DFT-r2SCAN run on triclinic Ca2Zn(PO4)2 (P-1) finished: volume per atom = 13.0 Å3/atom
DFT-r2SCAN run on CuPtSbS2 (Cmc21) finished: volume per atom = 19.1 Å3/atom
DFT-r2SCAN run on ScRh2Sb (Fm-3m) finished: volume per atom = 16.5 Å3/atom
DFT-r2SCAN run on trigonal Sc9Al3O2 (P-3m1) finished: volume per atom = 18.3 Å3/atom